* alpha-CdUO4, +3% (0001) biaxial strain: r²SCAN+SOC (remark: doubtful) electron effective mass m* 5.38 m_e